When a two-dimensional structure of Janus SnSSe [P3m1, no. 156] (1 ML) is calculated with PBE+D3(BJ), the electron band mass is 0.35 mₑ.
We ran DFT-PBEsol on a two-dimensional structure of In3Ga3Se4Te2 and found that its electron band mass is 0.17 mₑ.
We ran PBE+D3(BJ) on a two-dimensional structure of α-zirconium nitride iodide [Pmmn, no. 59] (1 ML) and found that its electron band mass is 0.28 mₑ.
We ran TPSS on SnGeSi4O12 [C2] and found that its electron band mass is 0.65 mₑ.
We ran DFT-PBE on lithium sodium carbonate [C2/m, no. 12] and found that its electron band mass is 0.71 mₑ.
We ran PBEsol+D3(BJ) on Mg4SnSiO8 [F-43m, no. 216] and found that its electron band mass is 0.33 mₑ.
When Mg2CdZnO4 [Amm2, no. 38] is calculated with PBE+D3, the electron band mass is 0.26 mₑ.
When SrCaPb2Ti4O12 [I4/mmm, no. 139] is calculated with rVV10 (remark: doubtful), the electron band mass is 0.64 mₑ.
When a two-dimensional structure of Sn2S3Se [Cm, no. 8] (1 ML) is calculated with PBE+D3 (remark: doubtful), the electron band mass is 0.34 mₑ.
When a two-dimensional structure of 3R-molybdenum disulfide (3L) is calculated with PBE+D3(BJ) (remark: doubtful), the electron band mass is 0.77 mₑ.
We ran DFT-PBEsol on a two-dimensional structure of NiTiCl6 [R3, no. 146] (1 ML) (remark: doubtful) and found that its electron band mass is 5.22 mₑ.
When Li2TaNbO6 [R-3, no. 148] is calculated with DFT-PBE, the electron band mass is 0.62 mₑ.